Relaxed structures from a DFT study of a Ga vacancy near the interface of pseudomorphic Al0.25Ga0.75N on GaN(0001)

They can include metastable forms and reference structures, such as a clean host or a free molecule. Learned potentials proposed many of the starting structures, and made any amorphous part.

A periodic cell (Al20Ga139N160, net moment 3 μB), relaxed in HSE06:
319
Lattice="12.7344 0 0 0 11.0283 0 0 0 25.7721" pbc="T T T"
N -0.001 1.84 0.713
N 3.183 1.838 0.669
N 6.367 1.841 0.712
N 9.55 1.838 0.668
N 1.589 4.594 0.713
N 4.777 4.594 0.713
N 7.956 4.594 0.712
N 11.144 4.594 0.712
N -0.001 7.352 0.669
N 3.183 7.355 0.713
N 6.367 7.352 0.668
N 9.55 7.354 0.712
N 1.593 10.108 0.714
N 4.773 10.108 0.713
N 7.96 10.108 0.713
N 11.14 10.108 0.713
Ga 1.596 0.922 1.337
Ga 4.77 0.922 1.336
Ga 7.963 0.922 1.335
Ga 11.137 0.922 1.336
Ga -0.001 3.676 1.349
Ga 3.183 3.671 1.336
Ga 6.367 3.676 1.349
Ga 9.55 3.671 1.335
Ga 1.586 6.436 1.336
Ga 4.78 6.436 1.336
Ga 7.954 6.436 1.335
Ga 11.146 6.436 1.336
Ga -0.001 9.185 1.336
Ga 3.183 9.191 1.349
Ga 6.366 9.185 1.336
Ga 9.55 9.19 1.348
N 1.593 0.921 3.294
N 4.773 0.921 3.293
N 7.96 0.921 3.293
N 11.14 0.921 3.293
N 0 3.676 3.301
N 3.183 3.674 3.293
N 6.367 3.676 3.301
N 9.55 3.674 3.293
N 1.59 6.435 3.293
N 4.777 6.435 3.293
N 7.957 6.435 3.293
N 11.144 6.435 3.293
N 0 9.189 3.293
N 3.183 9.191 3.302
N 6.367 9.189 3.293
N 9.551 9.191 3.3
Ga 0 1.837 3.93
Ga 3.183 1.839 3.933
Ga 6.367 1.837 3.929
Ga 9.551 1.838 3.932
Ga 1.593 4.596 3.93
Ga 4.774 4.596 3.929
Ga 7.96 4.596 3.929
Ga 11.142 4.596 3.929
Ga 0 7.353 3.933
Ga 3.183 7.352 3.93
Ga 6.367 7.353 3.932
Ga 9.551 7.352 3.929
Ga 1.591 10.111 3.931
Ga 4.776 10.11 3.93
Ga 7.958 10.11 3.928
Ga 11.143 10.11 3.929
N 0.001 1.838 5.886
N 3.184 1.839 5.888
N 6.367 1.838 5.886
N 9.551 1.838 5.887
N 1.593 4.596 5.886
N 4.775 4.596 5.886
N 7.96 4.596 5.886
N 11.143 4.596 5.885
N 0.001 7.354 5.887
N 3.183 7.353 5.886
N 6.367 7.354 5.887
N 9.551 7.353 5.885
N 1.592 10.111 5.888
N 4.776 10.111 5.886
N 7.959 10.11 5.885
N 11.144 10.11 5.886
Ga 1.592 0.92 6.524
Ga 4.775 0.92 6.523
Ga 7.959 0.918 6.521
Ga 11.144 0.919 6.522
Ga 0.001 3.677 6.522
Ga 3.184 3.677 6.523
Ga 6.367 3.677 6.521
Ga 9.552 3.677 6.52
Ga 1.593 6.434 6.523
Ga 4.774 6.434 6.52
Ga 7.96 6.434 6.52
Ga 11.143 6.434 6.52
Ga 0 9.192 6.523
Ga 3.184 9.191 6.523
Ga 6.367 9.192 6.522
Ga 9.551 9.192 6.521
N 1.593 0.921 8.481
N 4.775 0.92 8.479
N 7.959 0.917 8.475
N 11.145 0.919 8.477
N 0.002 3.677 8.479
N 3.184 3.677 8.478
N 6.368 3.677 8.48
N 9.553 3.677 8.476
N 1.593 6.434 8.479
N 4.774 6.435 8.475
N 7.96 6.435 8.476
N 11.145 6.435 8.473
N 0.001 9.192 8.479
N 3.184 9.192 8.482
N 6.367 9.193 8.477
N 9.552 9.193 8.479
Ga 0 1.839 9.117
Ga 3.185 1.84 9.116
Ga 6.369 1.836 9.112
Ga 9.551 1.836 9.108
Ga 1.594 4.597 9.117
Ga 4.774 4.599 9.112
Ga 7.962 4.597 9.106
Ga 11.145 4.598 9.11
Ga 0.001 7.354 9.112
Ga 3.184 7.353 9.116
Ga 6.365 7.354 9.108
Ga 9.554 7.353 9.11
Ga 1.591 10.112 9.117
Ga 4.777 10.112 9.117
Ga 7.958 10.109 9.117
Ga 11.144 10.111 9.116
N -0.001 1.838 11.075
N 3.187 1.842 11.071
N 6.373 1.835 11.068
N 9.549 1.835 11.059
N 1.597 4.598 11.074
N 4.776 4.602 11.067
N 7.966 4.599 11.07
N 11.143 4.601 11.063
N 9.556 7.349 11.063
N 0.002 7.355 11.067
N 3.184 7.353 11.073
N 6.364 7.352 11.059
N 1.59 10.115 11.074
N 4.779 10.113 11.074
N 7.957 10.107 11.075
N 11.145 10.111 11.073
Ga 1.595 0.925 11.713
Ga 4.779 0.924 11.714
Ga 7.963 0.918 11.71
Ga 11.138 0.922 11.713
Ga 3.189 3.679 11.714
Ga 6.38 3.684 11.685
Ga 9.547 3.678 11.697
Ga 12.733 3.68 11.701
Ga 1.591 6.436 11.71
Ga 4.778 6.437 11.709
Ga 7.959 6.429 11.695
Ga 11.146 6.436 11.707
Ga 0.001 9.191 11.711
Ga 3.184 9.194 11.7
Ga 6.366 9.185 11.712
Ga 9.552 9.186 11.701
N 9.726 3.537 13.611
N 6.212 3.586 13.598
N 0.008 3.68 13.65
N 7.926 6.655 13.61
N 3.179 9.193 13.649
N 1.623 0.942 13.675
N 4.744 0.934 13.676
N 7.99 0.92 13.674
N 11.12 0.925 13.675
N 3.18 3.648 13.675
N 1.561 6.453 13.673
N 4.792 6.458 13.673
N 11.182 6.456 13.67
N 0.005 9.156 13.673
N 6.354 9.163 13.675
N 9.559 9.193 13.651
Al 3.187 1.845 14.276
Ga 6.384 1.815 14.31
Al 9.545 1.799 14.294
Ga 12.733 1.844 14.289
Ga 1.591 4.599 14.292
Ga 4.765 4.622 14.31
Ga 11.157 4.616 14.303
Al 0.006 7.356 14.277
Ga 3.174 7.361 14.292
Al 6.329 7.364 14.296
Ga 9.577 7.353 14.304
Ga 1.593 10.115 14.29
Ga 4.764 10.112 14.293
Ga 7.959 10.092 14.291
Ga 11.15 10.103 14.293
N 3.182 1.84 16.173
N 9.55 1.824 16.179
N -0.001 1.874 16.247
N 1.559 4.58 16.249
N 0 7.352 16.173
N 3.18 7.388 16.25
N 6.355 7.357 16.18
N 1.621 10.093 16.248
N 4.74 10.091 16.25
N 7.988 10.088 16.249
N 11.115 10.09 16.25
N 6.364 1.86 16.254
N 4.793 4.582 16.255
N 11.18 4.582 16.25
N 9.558 7.391 16.25
N 7.925 4.575 16.414
Al 0.002 3.676 16.849
Al 6.342 3.662 16.837
Ga 9.564 3.659 16.83
Ga 7.951 6.453 16.831
Al 3.179 9.19 16.85
Al 9.552 9.193 16.85
Ga 1.597 0.924 16.851
Ga 4.76 0.919 16.855
Ga 7.965 0.918 16.861
Ga 11.14 0.919 16.855
Ga 3.175 3.667 16.855
Ga 1.582 6.438 16.854
Ga 4.777 6.439 16.863
Ga 11.151 6.438 16.859
Ga 0.001 9.181 16.854
Ga 6.363 9.186 16.856
N 0 3.675 18.741
N 6.356 3.67 18.739
N 3.181 9.19 18.742
N 9.55 9.191 18.741
N 1.623 0.937 18.809
N 4.739 0.936 18.811
N 7.99 0.935 18.814
N 11.111 0.935 18.81
N 3.179 3.638 18.811
N 9.556 3.634 18.805
N 1.557 6.452 18.811
N 4.804 6.452 18.815
N 7.925 6.459 18.805
N 11.175 6.452 18.813
N -0.001 9.152 18.81
N 6.364 9.155 18.811
Ga -0.001 1.846 19.414
Al 3.181 1.838 19.414
Ga 6.364 1.843 19.415
Al 9.551 1.837 19.411
Ga 1.582 4.591 19.415
Ga 4.778 4.59 19.415
Ga 7.951 4.59 19.393
Ga 11.148 4.59 19.412
Al -0.001 7.352 19.415
Ga 3.18 7.36 19.417
Al 6.366 7.353 19.412
Ga 9.549 7.36 19.413
Ga 1.597 10.106 19.414
Ga 4.765 10.104 19.416
Ga 7.965 10.103 19.416
Ga 11.136 10.104 19.415
N 3.182 1.838 21.303
N 9.55 1.837 21.301
N -0.001 7.352 21.303
N 6.365 7.352 21.302
N -0.001 1.875 21.372
N 6.365 1.874 21.372
N 1.558 4.576 21.372
N 4.805 4.576 21.372
N 7.925 4.576 21.36
N 11.174 4.576 21.371
N 3.182 7.39 21.373
N 9.55 7.389 21.371
N 1.623 10.091 21.372
N 4.741 10.09 21.373
N 7.99 10.089 21.373
N 11.109 10.09 21.372
Ga 1.598 0.923 21.975
Ga 4.766 0.923 21.975
Ga 7.966 0.923 21.974
Ga 11.134 0.923 21.974
Ga 3.182 3.667 21.975
Al 6.367 3.676 21.971
Ga 9.547 3.668 21.969
Al 12.732 3.676 21.976
Ga 1.583 6.437 21.976
Ga 4.782 6.437 21.974
Ga 7.95 6.435 21.97
Ga 11.149 6.437 21.974
Ga -0.001 9.181 21.975
Al 3.182 9.19 21.977
Ga 6.366 9.181 21.975
Al 9.55 9.189 21.976
N 1.625 0.939 23.931
N 4.74 0.939 23.931
N 7.992 0.939 23.93
N 11.107 0.939 23.93
N 3.182 3.636 23.931
N 9.549 3.636 23.928
N 6.367 3.676 23.866
N 12.733 3.676 23.869
N 1.556 6.453 23.932
N 4.808 6.453 23.931
N 7.923 6.452 23.928
N 11.176 6.453 23.93
N -0.001 9.15 23.931
N 3.182 9.19 23.869
N 6.366 9.15 23.931
N 9.55 9.19 23.869
Ga -0.001 1.843 24.532
Al 3.183 1.838 24.542
Ga 6.366 1.843 24.531
Al 9.55 1.838 24.54
Ga 1.586 4.592 24.533
Ga 4.779 4.592 24.531
Ga 7.954 4.592 24.531
Ga 11.145 4.592 24.531
Al -0.001 7.352 24.542
Ga 3.183 7.357 24.533
Al 6.367 7.352 24.541
Ga 9.549 7.356 24.531
Ga 1.595 10.107 24.533
Ga 4.77 10.107 24.533
Ga 7.962 10.107 24.532
Ga 11.137 10.107 24.532

A periodic cell (Al20Ga139N160, net moment 1 μB), relaxed in HSE06:
319
Lattice="12.7344 0 0 0 11.0283 0 0 0 25.7721" pbc="T T T"
N -0.001 1.841 0.713
N 3.183 1.839 0.669
N 6.366 1.841 0.713
N 9.55 1.839 0.668
N 1.589 4.595 0.713
N 4.777 4.595 0.713
N 7.956 4.595 0.712
N 11.143 4.595 0.712
N -0.001 7.353 0.668
N 3.183 7.355 0.713
N 6.367 7.353 0.668
N 9.55 7.355 0.712
N 1.593 10.109 0.713
N 4.773 10.109 0.713
N 7.96 10.109 0.713
N 11.14 10.109 0.713
Ga 1.596 0.922 1.337
Ga 4.77 0.922 1.337
Ga 7.963 0.922 1.337
Ga 11.137 0.922 1.337
Ga -0.001 3.677 1.35
Ga 3.183 3.671 1.337
Ga 6.366 3.677 1.35
Ga 9.55 3.671 1.337
Ga 1.586 6.437 1.337
Ga 4.779 6.437 1.337
Ga 7.953 6.436 1.336
Ga 11.146 6.437 1.336
Ga -0.001 9.185 1.337
Ga 6.366 9.185 1.336
Ga 9.55 9.191 1.349
Ga 3.183 9.191 1.35
N 1.593 0.92 3.293
N 4.773 0.92 3.293
N 7.96 0.92 3.293
N 11.14 0.92 3.293
N -0.001 3.676 3.301
N 3.183 3.674 3.293
N 6.367 3.676 3.301
N 9.55 3.674 3.293
N 1.589 6.435 3.292
N 4.776 6.434 3.293
N 7.957 6.434 3.292
N 11.144 6.434 3.292
N 0 9.188 3.293
N 3.183 9.191 3.301
N 6.366 9.188 3.292
N 9.55 9.19 3.3
Ga 0 1.837 3.93
Ga 3.183 1.838 3.933
Ga 6.367 1.837 3.93
Ga 9.55 1.838 3.933
Ga 1.592 4.596 3.93
Ga 4.774 4.596 3.93
Ga 7.959 4.596 3.93
Ga 11.141 4.596 3.93
Ga 0 7.353 3.933
Ga 3.183 7.352 3.93
Ga 6.367 7.352 3.933
Ga 9.55 7.351 3.929
Ga 1.59 10.11 3.931
Ga 4.776 10.109 3.93
Ga 7.958 10.109 3.929
Ga 11.143 10.109 3.93
N 0.001 1.837 5.885
N 3.183 1.838 5.887
N 6.367 1.837 5.886
N 9.551 1.837 5.888
N 1.592 4.596 5.885
N 4.775 4.595 5.886
N 7.959 4.595 5.885
N 11.142 4.595 5.886
N 0.001 7.352 5.887
N 3.183 7.352 5.885
N 6.367 7.352 5.886
N 9.55 7.352 5.884
N 1.591 10.11 5.887
N 4.776 10.108 5.886
N 7.959 10.107 5.884
N 11.143 10.108 5.886
Ga 1.591 0.919 6.524
Ga 4.775 0.917 6.522
Ga 7.959 0.916 6.52
Ga 11.144 0.917 6.521
Ga 0.001 3.676 6.521
Ga 3.183 3.676 6.521
Ga 6.368 3.676 6.522
Ga 9.55 3.676 6.522
Ga 1.592 6.433 6.523
Ga 4.775 6.434 6.521
Ga 7.959 6.433 6.522
Ga 11.142 6.434 6.521
Ga 0 9.19 6.523
Ga 3.184 9.19 6.523
Ga 6.367 9.189 6.524
Ga 9.55 9.189 6.524
N 1.592 0.919 8.479
N 4.774 0.917 8.477
N 7.959 0.913 8.474
N 11.145 0.916 8.476
N 0.002 3.675 8.477
N 3.182 3.675 8.476
N 6.368 3.675 8.481
N 9.551 3.675 8.478
N 1.592 6.433 8.478
N 4.775 6.435 8.474
N 7.959 6.432 8.474
N 11.143 6.435 8.473
N 0.001 9.19 8.478
N 3.183 9.19 8.481
N 6.367 9.188 8.477
N 9.55 9.188 8.479
Ga 0 1.836 9.115
Ga 3.185 1.838 9.113
Ga 6.368 1.831 9.106
Ga 9.551 1.832 9.104
Ga 1.593 4.596 9.114
Ga 4.771 4.599 9.106
Ga 7.961 4.601 9.112
Ga 11.146 4.599 9.105
Ga 6.37 7.349 9.119
Ga 9.549 7.348 9.122
Ga 0 7.352 9.113
Ga 3.184 7.351 9.116
Ga 1.591 10.11 9.116
Ga 4.778 10.107 9.117
Ga 7.958 10.104 9.119
Ga 11.142 10.106 9.116
N -0.001 1.837 11.074
N 3.186 1.84 11.069
N 6.37 1.828 11.063
N 9.55 1.829 11.056
N 1.596 4.598 11.072
N 4.771 4.601 11.061
N 7.964 4.598 11.075
N 11.146 4.601 11.059
N 6.367 7.346 11.062
N 9.552 7.343 11.068
N 0.002 7.353 11.066
N 3.183 7.351 11.073
N 1.59 10.114 11.073
N 4.779 10.109 11.073
N 7.957 10.104 11.076
N 11.145 10.108 11.072
Ga 1.594 0.923 11.71
Ga 4.776 0.918 11.708
Ga 7.962 0.912 11.704
Ga 11.14 0.916 11.707
Ga -0.001 3.679 11.695
Ga 3.186 3.678 11.707
Ga 6.376 3.681 11.651
Ga 9.548 3.677 11.666
Ga 1.59 6.437 11.71
Ga 4.782 6.439 11.709
Ga 11.141 6.439 11.708
Ga 0 9.189 11.709
Ga 3.184 9.192 11.698
Ga 6.367 9.175 11.719
Ga 9.551 9.178 11.707
Ga 7.957 6.431 11.783
N 6.155 3.548 13.571
N 9.773 3.508 13.589
N 0.009 3.68 13.647
N 3.176 9.195 13.648
N 1.623 0.943 13.674
N 4.737 0.933 13.673
N 7.989 0.922 13.674
N 11.126 0.925 13.672
N 3.177 3.649 13.672
N 1.561 6.456 13.673
N 4.796 6.463 13.673
N 7.923 6.546 13.664
N 11.179 6.462 13.671
N 0.008 9.158 13.671
N 6.347 9.169 13.679
N 9.567 9.2 13.653
Ga 0.002 1.845 14.287
Al 3.183 1.845 14.275
Ga 6.376 1.782 14.312
Al 9.552 1.77 14.296
Ga 1.59 4.605 14.288
Ga 4.746 4.64 14.307
Ga 11.174 4.635 14.3
Al 6.391 7.339 14.27
Ga 9.515 7.328 14.277
Al 0 7.36 14.274
Ga 3.18 7.364 14.288
Ga 1.592 10.115 14.288
Ga 4.765 10.103 14.29
Ga 7.96 10.078 14.284
Ga 11.148 10.095 14.29
N 3.181 1.843 16.172
N 9.549 1.827 16.178
N 12.733 1.878 16.247
N 1.559 4.583 16.246
N 11.179 4.585 16.247
N 0 7.355 16.172
N 3.18 7.39 16.249
N 6.355 7.363 16.177
N 9.558 7.396 16.249
N 1.62 10.096 16.247
N 4.737 10.094 16.25
N 7.987 10.092 16.248
N 11.117 10.094 16.25
N 6.363 1.862 16.254
N 4.794 4.584 16.251
N 7.924 4.575 16.484
Ga 1.597 0.925 16.85
Ga 9.589 3.648 16.848
Al 0.004 3.679 16.848
Ga 7.951 6.484 16.83
Al 3.178 9.192 16.848
Ga 6.361 9.188 16.85
Al 9.553 9.194 16.844
Ga 4.754 0.916 16.856
Ga 7.964 0.915 16.863
Ga 11.144 0.917 16.855
Al 6.315 3.65 16.858
Ga 3.171 3.67 16.854
Ga 1.582 6.443 16.852
Ga 4.781 6.448 16.857
Ga 11.146 6.448 16.853
Ga 0.001 9.183 16.852
N -0.001 3.678 18.739
N 6.355 3.672 18.747
N 3.18 9.192 18.741
N 9.55 9.194 18.739
N 1.622 0.94 18.808
N 4.739 0.939 18.811
N 7.989 0.938 18.814
N 11.11 0.939 18.81
N 3.179 3.641 18.809
N 9.556 3.636 18.81
N 1.557 6.454 18.809
N 4.804 6.454 18.813
N 7.924 6.461 18.807
N 11.175 6.454 18.81
N -0.001 9.154 18.81
N 6.363 9.157 18.81
Ga -0.001 1.848 19.414
Al 3.18 1.84 19.414
Ga 6.364 1.841 19.42
Al 9.551 1.836 19.416
Ga 1.582 4.595 19.415
Ga 4.774 4.597 19.419
Ga 7.95 4.597 19.403
Ga 11.151 4.596 19.415
Al -0.001 7.354 19.413
Ga 3.18 7.363 19.415
Al 6.364 7.356 19.411
Ga 9.55 7.364 19.411
Ga 1.596 10.108 19.414
Ga 4.765 10.105 19.415
Ga 7.964 10.103 19.415
Ga 11.135 10.105 19.414
N 3.182 1.84 21.302
N 9.549 1.839 21.303
N -0.001 7.354 21.302
N 6.365 7.354 21.301
N 6.365 1.875 21.374
N 12.733 1.877 21.371
N 1.558 4.578 21.372
N 4.805 4.578 21.373
N 7.925 4.577 21.363
N 11.174 4.578 21.371
N 3.181 7.391 21.372
N 9.55 7.391 21.37
N 1.622 10.093 21.371
N 4.741 10.092 21.372
N 7.99 10.091 21.372
N 11.109 10.092 21.371
Ga 1.597 0.925 21.976
Ga 4.765 0.924 21.977
Ga 7.965 0.923 21.976
Ga 11.134 0.924 21.975
Ga 3.181 3.669 21.977
Al 6.366 3.678 21.974
Ga 9.548 3.669 21.973
Al 12.733 3.678 21.977
Ga 1.582 6.439 21.976
Ga 4.781 6.44 21.975
Ga 7.95 6.438 21.971
Ga 11.148 6.44 21.974
Al 3.181 9.192 21.976
Ga 6.365 9.183 21.975
Al 9.55 9.191 21.976
Ga 12.733 9.183 21.975
N 1.625 0.94 23.931
N 4.739 0.94 23.931
N 7.992 0.94 23.931
N 11.107 0.94 23.931
N 3.182 3.638 23.931
N 9.549 3.638 23.929
N 6.366 3.677 23.867
N 12.733 3.677 23.869
N 1.556 6.454 23.931
N 4.808 6.454 23.931
N 7.923 6.454 23.928
N 11.175 6.454 23.93
N 3.182 9.191 23.869
N 6.366 9.152 23.931
N 9.55 9.191 23.868
N 12.733 9.152 23.93
Al 3.182 1.839 24.543
Ga 6.366 1.845 24.533
Al 9.55 1.839 24.542
Ga 12.733 1.844 24.534
Ga 1.586 4.594 24.534
Ga 4.779 4.594 24.533
Ga 7.953 4.594 24.532
Ga 11.145 4.594 24.532
Ga 3.182 7.358 24.533
Al 6.366 7.353 24.541
Ga 9.549 7.358 24.532
Al 12.733 7.353 24.542
Ga 1.595 10.108 24.533
Ga 4.77 10.107 24.533
Ga 7.962 10.107 24.533
Ga 11.137 10.107 24.533

A periodic cell (Al20Ga139N160, charge -1, net moment 2 μB), relaxed in HSE06:
319
Lattice="12.7344 0 0 0 11.0283 0 0 0 25.7721" pbc="T T T"
N 0 1.84 0.71
N 3.183 1.838 0.667
N 6.367 1.841 0.709
N 9.551 1.838 0.664
N 1.59 4.594 0.71
N 4.777 4.594 0.71
N 7.957 4.594 0.708
N 11.144 4.594 0.708
N 0 7.353 0.665
N 3.183 7.355 0.711
N 6.367 7.352 0.665
N 9.551 7.354 0.708
N 1.593 10.108 0.711
N 4.773 10.108 0.71
N 7.961 10.108 0.709
N 11.141 10.108 0.709
Ga 1.596 0.922 1.336
Ga 4.771 0.922 1.336
Ga 7.964 0.922 1.334
Ga 11.137 0.922 1.335
Ga -0.001 3.676 1.348
Ga 3.183 3.671 1.336
Ga 6.367 3.676 1.348
Ga 9.551 3.671 1.334
Ga 1.586 6.436 1.335
Ga 4.78 6.436 1.335
Ga 7.954 6.436 1.334
Ga 11.147 6.436 1.334
Ga -0.001 9.185 1.335
Ga 3.183 9.191 1.349
Ga 6.367 9.185 1.335
Ga 9.551 9.19 1.347
N 1.593 0.92 3.291
N 4.773 0.92 3.291
N 7.96 0.92 3.289
N 11.141 0.92 3.29
N 0 3.676 3.298
N 3.183 3.674 3.291
N 6.367 3.676 3.297
N 9.55 3.674 3.288
N 1.589 6.434 3.29
N 4.777 6.434 3.29
N 7.957 6.434 3.288
N 11.144 6.434 3.289
N 0 9.188 3.291
N 3.183 9.191 3.299
N 6.367 9.188 3.289
N 9.551 9.19 3.297
Ga -0.001 1.837 3.933
Ga 3.183 1.838 3.936
Ga 6.367 1.837 3.933
Ga 9.551 1.838 3.935
Ga 1.592 4.596 3.933
Ga 4.775 4.596 3.933
Ga 7.96 4.596 3.931
Ga 11.141 4.596 3.932
Ga -0.001 7.352 3.936
Ga 3.183 7.352 3.932
Ga 6.367 7.352 3.934
Ga 9.551 7.351 3.931
Ga 1.59 10.11 3.934
Ga 4.776 10.11 3.933
Ga 7.958 10.11 3.931
Ga 11.143 10.11 3.933
N 0 1.838 5.885
N 3.183 1.838 5.887
N 6.367 1.838 5.885
N 9.551 1.838 5.884
N 1.591 4.596 5.885
N 4.775 4.595 5.885
N 7.96 4.595 5.881
N 11.142 4.595 5.882
N 0 7.353 5.886
N 3.182 7.353 5.884
N 6.367 7.353 5.884
N 9.551 7.352 5.882
N 1.591 10.11 5.886
N 4.776 10.11 5.885
N 7.959 10.108 5.882
N 11.143 10.109 5.884
Ga 1.59 0.92 6.53
Ga 4.776 0.919 6.528
Ga 7.96 0.917 6.527
Ga 11.142 0.919 6.53
Ga 3.183 3.677 6.528
Ga 6.369 3.677 6.529
Ga 9.55 3.677 6.528
Ga 12.733 3.676 6.53
Ga 1.591 6.433 6.529
Ga 4.775 6.434 6.526
Ga 7.96 6.433 6.528
Ga 11.141 6.433 6.529
Ga 3.183 9.191 6.529
Ga 6.368 9.19 6.529
Ga 9.55 9.189 6.529
Ga 12.733 9.191 6.53
N 1.591 0.921 8.481
N 4.774 0.919 8.478
N 7.96 0.915 8.474
N 11.143 0.918 8.477
N -0.001 3.676 8.48
N 3.182 3.677 8.478
N 6.37 3.677 8.481
N 9.551 3.676 8.473
N 1.591 6.434 8.479
N 4.773 6.435 8.473
N 7.959 6.433 8.473
N 11.142 6.433 8.474
N -0.001 9.191 8.479
N 3.183 9.192 8.482
N 6.367 9.191 8.476
N 9.55 9.189 8.479
Ga 3.184 1.84 9.121
Ga 6.371 1.834 9.117
Ga 9.55 1.84 9.126
Ga 12.73 1.839 9.128
Ga 1.59 4.596 9.124
Ga 4.774 4.599 9.116
Ga 7.968 4.6 9.133
Ga 11.137 4.595 9.13
Ga 9.549 7.348 9.13
Ga 3.183 7.351 9.122
Ga 6.37 7.35 9.125
Ga 12.73 7.351 9.122
Ga 1.589 10.111 9.124
Ga 4.779 10.109 9.124
Ga 7.959 10.107 9.127
Ga 11.14 10.11 9.127
N 3.186 1.842 11.073
N 6.372 1.831 11.066
N 9.548 1.832 11.061
N 12.732 1.838 11.079
N 1.595 4.598 11.075
N 4.772 4.602 11.065
N 7.97 4.6 11.075
N 11.139 4.599 11.068
N 9.553 7.344 11.068
N 0.001 7.353 11.069
N 3.181 7.353 11.075
N 6.362 7.351 11.06
N 1.589 10.115 11.076
N 4.778 10.114 11.075
N 7.956 10.103 11.078
N 11.145 10.109 11.075
Ga 1.591 0.926 11.719
Ga 4.78 0.924 11.716
Ga 7.97 0.916 11.715
Ga 11.132 0.922 11.727
Ga 3.187 3.682 11.716
Ga 6.391 3.689 11.665
Ga 12.722 3.682 11.715
Ga 1.587 6.436 11.716
Ga 4.783 6.441 11.713
Ga 11.137 6.429 11.721
Ga 3.184 9.195 11.703
Ga 6.369 9.177 11.726
Ga 9.551 9.175 11.716
Ga 12.731 9.187 11.717
Ga 9.544 3.674 11.791
Ga 7.956 6.426 11.791
N 6.163 3.558 13.577
N 1.629 0.943 13.679
N 4.742 0.943 13.678
N 8.001 0.918 13.677
N 11.138 0.9 13.683
N 9.671 3.545 13.654
N 0.025 3.684 13.657
N 3.186 3.655 13.679
N 11.177 6.45 13.676
N 1.564 6.456 13.677
N 4.793 6.472 13.675
N 7.904 6.596 13.655
N 0.013 9.146 13.677
N 3.177 9.199 13.652
N 6.339 9.188 13.683
N 9.572 9.196 13.658
Ga 6.4 1.795 14.305
Al 9.57 1.846 14.265
Al 3.188 1.851 14.275
Ga 12.727 1.85 14.28
Ga 1.587 4.602 14.288
Ga 4.759 4.645 14.307
Ga 11.098 4.577 14.269
Ga 9.513 7.316 14.269
Al 12.726 7.344 14.274
Ga 3.178 7.367 14.289
Al 6.386 7.361 14.266
Ga 1.589 10.115 14.288
Ga 4.764 10.117 14.29
Ga 7.97 10.086 14.28
Ga 11.151 10.094 14.29
N 3.185 1.844 16.176
N 9.559 1.817 16.179
N 0.003 1.875 16.249
N 11.185 4.581 16.249
N 0.003 7.351 16.176
N 6.352 7.367 16.179
N 9.56 7.393 16.249
N 6.367 1.861 16.254
N 1.565 4.583 16.253
N 4.798 4.586 16.255
N 3.181 7.392 16.253
N 1.622 10.095 16.251
N 4.737 10.097 16.254
N 7.99 10.088 16.251
N 11.121 10.086 16.256
N 7.924 4.574 16.49
Ga 1.597 0.926 16.844
Ga 7.977 0.916 16.849
Ga 11.144 0.915 16.844
Ga 9.589 3.645 16.813
Al 0.002 3.68 16.837
Ga 3.175 3.672 16.85
Ga 1.583 6.44 16.848
Ga 11.146 6.435 16.838
Ga 7.952 6.48 16.814
Ga 0.002 9.178 16.848
Al 3.18 9.193 16.846
Ga 6.364 9.191 16.845
Al 9.556 9.188 16.837
Ga 4.761 0.919 16.85
Al 6.321 3.649 16.851
Ga 4.783 6.449 16.853
N 0.003 3.676 18.738
N 6.355 3.67 18.747
N 3.182 9.191 18.743
N 9.552 9.192 18.739
N 1.626 0.939 18.809
N 4.741 0.938 18.812
N 7.991 0.937 18.812
N 11.114 0.935 18.81
N 3.182 3.64 18.812
N 9.557 3.634 18.802
N 1.56 6.452 18.812
N 4.805 6.454 18.814
N 7.925 6.46 18.803
N 11.177 6.452 18.808
N 0.003 9.152 18.812
N 6.365 9.157 18.811
Ga 0.001 1.847 19.405
Al 3.183 1.839 19.409
Ga 6.368 1.839 19.412
Al 9.554 1.837 19.403
Ga 1.583 4.592 19.408
Ga 4.777 4.595 19.413
Ga 7.956 4.593 19.388
Ga 11.15 4.592 19.4
Al -0.001 7.352 19.407
Ga 3.181 7.361 19.41
Al 6.367 7.355 19.405
Ga 9.552 7.36 19.4
Ga 1.597 10.107 19.408
Ga 4.768 10.105 19.41
Ga 7.967 10.104 19.406
Ga 11.137 10.104 19.406
N 3.184 1.839 21.302
N 9.551 1.837 21.298
N 0 7.352 21.301
N 6.366 7.353 21.299
N 0.001 1.876 21.369
N 6.367 1.874 21.372
N 1.559 4.577 21.371
N 4.806 4.578 21.373
N 7.926 4.576 21.359
N 11.175 4.577 21.366
N 3.183 7.391 21.372
N 9.551 7.39 21.366
N 1.624 10.092 21.371
N 4.742 10.091 21.372
N 7.991 10.09 21.37
N 11.111 10.09 21.369
Ga 1.599 0.924 21.97
Ga 4.767 0.923 21.971
Ga 7.968 0.923 21.968
Ga 11.136 0.923 21.967
Al -0.001 3.676 21.969
Ga 3.182 3.668 21.971
Al 6.369 3.677 21.967
Ga 9.55 3.668 21.962
Ga 1.584 6.438 21.97
Ga 4.783 6.439 21.97
Ga 7.952 6.436 21.963
Ga 11.149 6.437 21.966
Ga 0 9.182 21.969
Al 3.183 9.191 21.972
Ga 6.367 9.182 21.969
Al 9.551 9.189 21.969
N 1.626 0.939 23.929
N 4.741 0.939 23.929
N 7.993 0.939 23.927
N 11.108 0.939 23.927
N 3.183 3.637 23.929
N 9.55 3.637 23.924
N 0 3.676 23.865
N 6.367 3.677 23.863
N 1.557 6.453 23.929
N 4.809 6.454 23.928
N 7.924 6.453 23.924
N 11.177 6.453 23.926
N 0 9.151 23.928
N 3.183 9.191 23.867
N 6.367 9.151 23.928
N 9.551 9.19 23.864
Ga -0.001 1.843 24.529
Al 3.183 1.838 24.54
Ga 6.368 1.844 24.528
Al 9.551 1.839 24.536
Ga 1.587 4.593 24.529
Ga 4.78 4.593 24.528
Ga 7.955 4.593 24.526
Ga 11.146 4.593 24.526
Al -0.001 7.352 24.538
Ga 3.183 7.357 24.53
Al 6.368 7.352 24.537
Ga 9.55 7.357 24.526
Ga 1.596 10.107 24.53
Ga 4.771 10.107 24.53
Ga 7.963 10.107 24.528
Ga 11.138 10.107 24.528
